Formula; Symmetry; System; Method; ΔHf [eV/atom]
Li4HgAs2; C2/m; -; DFT-r2SCAN; -0.61
LiLuO₂; P3m1, #156; -; DFT-HSE06; -2.97
B₂BaO₅Pd; C2, #5; -; DFT-r2SCAN; -2.30
NiO₆Os₂; P3̄1c, #163; -; DFT-r2SCAN; -1.14
Cu₄LaScSi₄; P4/mmm, #123; non-spin-polarized; DFT-r2SCAN; -0.54
BLi₆N₃; R3̄m, #166; -; DFT-r2SCAN; -0.69
PV₂; Pmmn, #59; -; DFT-r2SCAN; -0.85
C15 Laves phase CeIr₂; -; -; DFT-r2SCAN; -0.82
AuInSc; P6̄2m, #189; -; DFT-r2SCAN; -0.74
Al₂Ni₃Ta; Cmmm, #65; -; DFT-r2SCAN; -0.43
FeLiSe₂; R3m, #160; -; r2SCAN+rVV10; -0.62
NiS₃Ti; C2/m, #12; -; DFT-r2SCAN; -1.07